crystal  symmetry  case  theory  remark  result
WMoSSe$_{3}$  P2$_{1}$/m  -  GFN1-xTB (tight binding)  doubtful: it relaxed to a cell whose proportions differ from the given one's by over 8%  cell volume per atom 18.8 A^3/atom
Zn$_{3}$SSe$_{2}$  P3m1  -  TPSS  -  directional harmonic mean hole mass ⟨1/m$_{h}$*⟩⁻¹ 0.360 m_0
Ta7Co6  R-3m  -  PBEsol+DMFT  -  largest screened d-shell local moment in the paramagnetic phase 0.163 μB; max. d-shell μ$_{inst}$ 1.465 μB; quasiparticle mass renormalisation 1.185
YHf$_{2}$Al$_{4}$  I4/mmm  (001)-plane biaxial strain: +1.6%  vdW-DF-C09  -  average DOS within approximately ±0.2 eV of the Fermi level 0.849 states/eV per atom
InGa$_{3}$Al$_{4}$N$_{8}$  P3m1  under 6 GPa pressure  DFT-r2SCAN  -  cell volume per atom 11.1 A^3/atom
Lu$_{4}$PdPtN$_{4}$  Cmmm  -  DFT-PBEsol  -  formation energy from the elements -1.55 eV/atom
Nb$_{5}$Se$_{2}$  I4/mmm  -  GFN1-xTB (tight binding)  doubtful: it relaxed to a cell whose proportions differ from the given one's by over 8%  average DOS within approximately ±0.2 eV of the Fermi level 1.374 states/eV per atom; G$_{VRH}$ 44.28 GPa; E$_{Hill}$ 112.6 GPa; elastic stiffness coefficient c$_{11}$ 132.6 GPa; elastic stiffness coefficient c$_{12}$ 59.30 GPa; elastic stiffness coefficient c$_{13}$ 57.13 GPa
Mg$_{2}$SnHg$_{2}$Te$_{5}$  R3m  -  DFT-HSE06  -  calculated bandgap energy 0.00 eV
SrAuBiSe$_{3}$  P2$_{1}$/m  -  PET-OMat-S (machine-learned potential)  -  formation energy from the elements -0.80 eV/atom
MgZrPd$_{2}$  I4mm  -  DFT-r2SCAN  -  formation energy from the elements -0.68 eV/atom
GaB3N2P2  -  sheet  DFT-r2SCAN  -  calculated bandgap energy 1.88 eV
AuBiAs  P2$_{1}$3  -  DFT-HSE06  -  isotropic Poisson ratio (VRH) 0.366; longitudinal wave velocity of the polycrystalline aggregate 3.250 km/s; transverse elastic wave velocity in the polycrystal 1.493 km/s; θ$_{D}$ from elastic constants 174.1 K